Within SOGGA, a GdMn₂Si₂(100) slab (No. 139) (7.7 Å film) (remark: doubtful: it includes the strain energy of another functional's geometry) is found to have a surface energy of 2.36 J/m². Within r2SCAN meta-GGA, HLaS₂ (No. 11) is found to have a lattice constant a of 5.564 Å, a lattice constant b of 4.483 Å and a lattice constant c of 7.567 Å. Within HSE06 hybrid DFT, a (100) thin film of Al₂BP₃ (about 7 Å thick (on the ordered crystal's own axes), with Sb for the outermost P) is found to have an electron affinity of 4.55 eV. A (100) film of Hf4Ru3Ir (about 11 Å thick ({110} on the underlying cubic axes), with Fe for the outermost Ru) was studied in r2SCAN meta-GGA (remark: doubtful), where its work function equals 4.33 eV. Substitutional S on the O site (next to 2 B) in okayamalite (B₂Ca₂O₇Si) (1 in 28) was studied in r2SCAN meta-GGA, where its lattice constant a equals 7.201 Å, its lattice constant c equals 4.883 Å, its mean distance from the doped site to its 2 nearest neighbours equals 1.844 Å and its change in volume per atom equals 4.388 %. Within DFT-LDA, a CdMg₂Se₄Zn(010) slab (No. 8) (8.3 Å film) is found to have an ionization energy of 6.30 eV. Neutral I on the Bi site in BiI₂O₂Y (No. 99) (24-atom cell, from the pure elements) was studied in r²SCAN+D3(BJ), where its formation energy equals 3.92 eV. Within GGA-PBEsol, a Nb₄Ti(110) slab (No. 12) (13.0 Å film) is found to have a theoretical band gap of 0.00 eV. Within r²SCAN+SOC, the (001) surface of TiSe2 (Fd-3m) (10.0 Å film) is found to have an ionization energy of 5.65 eV. A freestanding sheet of CaPS₃ (No. 12) (1 layer) was studied in DFT-LDA, where its electron affinity equals 4.57 eV. Substitutional Cd on the Cu site in infinite-layer CaCuO₂ (25% Cd) was studied in r2SCAN meta-GGA, where its lattice constant a equals 3.936 Å, its lattice constant c equals 3.151 Å, its mean distance from the doped site to its 4 nearest neighbours equals 2.134 Å and its change in volume per atom equals 5.012 %. Within r2SCAN meta-GGA, substitutional Sb on the Ge site in GeH₂K₃NO₃ (No. 2) (1 in 4) is found to have a net spin moment of the cell of 1 μB and a largest spin moment on one atom of 0.216 μB. Within r2SCAN meta-GGA, substitutional Bi on the Hg site in beta-mercury(II) sulfide (1 in 16) is found to have a lattice constant a of 5.978 Å, a mean distance from the doped site to its 4 nearest neighbours of 2.721 Å and a change in volume per atom of 2.527 %. When CoFe (Pm-3m) is measured, the saturation moment per atom is 2.4 μB (nearly complete atomic order). Within GGA-PBEsol, CoFe (Pm-3m) is found to have a magnetic moment of 2.21 μB per atom. The (110) surface of Ti3AuAl2 (P4/mmm) (8.0 Å film) was studied in HSE06 hybrid DFT, where its density of states within about 0.2 eV of the Fermi level equals 0.766 states/eV per atom. The neutral vanadium vacancy (site 1 of 5) in Al₃MnV₁₂ (No. 47) (32-atom cell) was studied in r2SCAN meta-GGA, where its density of states within about 0.4 eV of the Fermi level equals 1.133 states/eV per atom. Substitutional Zr on the Hf site in HfN₂Ta (No. 164) (1 in 9) was studied in AM05 (remark: doubtful: it includes the strain energy of another functional's geometry), where its substitution energy equals -0.03 eV. Within PET-MAD-S 1.6 (machine-learned potential), an AlCTaZr(10-10) slab (No. 186) (8.2 Å film) is found to have a surface energy of 2.58 J/m². Ti substituting for Zr (8-fold site) in Zr5Pb3 (P63/mcm) (1 in 20) was studied in SG4 (remark: doubtful: it includes the strain energy of another functional's geometry), where its substitution energy equals 0.23 eV. a Ge₂Pd₃SiTi₃(10-10) slab (No. 189) (11.3 Å film) was studied in r2SCAN meta-GGA, where its mean distance to the nearest neighbour equals 2.525 Å, its distance between the film's outermost nuclei equals 9.843 Å and its shortest distance between two atoms equals 2.407 Å. The (001) surface of CsRb4Br5 (Immm) (12.2 Å film) was studied in HSE06 hybrid DFT, where its theoretical smallest direct gap equals 4.800 eV. The (100) surface of TaNb2W8 (C2/m) (7.8 Å film) was studied in GGA-PBEsol, where its work function equals 3.98 eV. Substitutional W on the Nb site (site 3 of 5) in AsNb₂P (No. 5) (1 in 16) was studied in HSE06 hybrid DFT (remark: doubtful), where its theoretical gap between filled and empty levels equals 0.000 eV. Substitutional Zn on the Al site (4-fold site) in Al₃C₃Lu (No. 194) (4.17% Zn) was studied in r2SCAN meta-GGA, where its lattice constant a equals 3.393 Å, its lattice constant c equals 17.02 Å and its change in volume per atom equals 0.195 %.